Computed values

r²SCAN with half a core hole predicts that an O atom (of a hydroxyl; neighbours Ga at 1.95 Å (which has 4 O), In at 2.24 Å (6 O), In at 2.57 Å (5 O); H at 0.969 Å; 0.97 Å from the defect) at interstitial H (charge +1; as a hydroxyl; nearest metals Ga at 2.5 Å, In at 2.6 Å, In at 2.8 Å, Zn at 2.8 Å and Ga at 2.8 Å) in non-crystalline InGaZnO$_{4}$ (broadening = 1 eV, energy calibrated to expt. ZnO peak) (remark: not checked against measurements; a learned potential made the glass) has an O K-edge XAS peak cross-section (1st of 3 peaks) of 1.20 Mb, a σ$_{abs}$ at O K-edge peak 2 of 3 of 1.32 Mb and a σ$_{peak}$ (O K-edge XAS, peak 3 of 3) of 0.65 Mb.